Calculated properties

## nitrogen-on-oxygen substitutional defect in Ga2O3 (amorphous), at an O site originally bonded to Ga at 1.82 Å, Ga at 1.84 Å, Ga at 1.89 Å
HISS results
remark: a learned potential made the glass; not checked against measurements, and a related check on crystals missed; a single hole may be bound too weakly; one site in one model
donor ionization energy (1+/0): 1.54 eV
Ec − ε(0/1-): 1.70 eV
ε(1+/0) − Ev: 2.95 eV
acceptor ionization energy (0/1-): 2.79 eV